Q: What does GGA-PBE give for Cu2NiPt(110) surface in Pmm2, #25 (8.5 Å film) (remark: doubtful: it includes the strain energy of another functional's geometry)?
A: The surface energy per unit area is 1.73 J/m^2.

Task: estimate the vdW-DF-cx result for the (111) face of awaruite (FeNi3) (6.1 Å film) (remark: doubtful: it includes the strain energy of another functional's geometry).
Answer: surface energy per unit area 2.76 J/m^2

Task: estimate the SCAN result for B3 AlP(110) surface (3.9 Å film) (remark: doubtful: it includes the strain energy of another functional's geometry).
Answer: surface energy per unit area 0.85 J/m^2

Task: estimate the GGA-PBE result for HfSi4Ti(110) surface in F222, #22 (8.5 Å film) (remark: doubtful: it includes the strain energy of another functional's geometry).
Answer: surface energy per unit area 2.11 J/m^2

Task: estimate the GGA-PBE result for CdPbSeTe(11-20) surface in R3m, #160 (8.7 Å film).
Answer: surface energy per unit area 0.14 J/m^2

Q: What does optB88-vdW give for AsIn2P(110) surface in I-42d, #122 (8.6 Å film) (remark: doubtful: it includes the strain energy of another functional's geometry)?
A: The surface energy per unit area is 0.67 J/m^2.

Task: estimate the GGA-PBEsol result for α-quartz O2Si(0001) surface (5.5 Å film).
Answer: surface energy per unit area 2.34 J/m^2
Experimentally, O2Si (quartz, P3121) has a mean surface energy of 0.78 J/m² (powder).

Q: What does PET-OMat-S (machine-learned potential) give for the (100) surface of ZrFePdSi2 in I-4m2 (3.9 Å film)?
A: The surface energy per unit area is 1.81 J/m^2.

Task: estimate the WC result for zinc-blende InSb(110) surface in F-43m, #216 (18.4 Å film) (remark: doubtful: it includes the strain energy of another functional's geometry).
Answer: surface energy per unit area 0.47 J/m^2

Task: estimate the DFT-LDA result for vacancy-ordered double perovskite Cl6Cs2Sn(111) surface (18.6 Å film) (remark: doubtful: it includes the strain energy of another functional's geometry).
Answer: surface energy per unit area 0.12 J/m^2

Q: What does revPBE give for the (11-20) surface of HfMoN2 in P-6m2 (8.8 Å film) (remark: doubtful: it includes the strain energy of another functional's geometry)?
A: The surface energy per unit area is 1.99 J/m^2.

Task: estimate the GGA-PBEsol result for fcc La(111) surface (11.8 Å film).
Answer: surface energy per unit area 0.82 J/m^2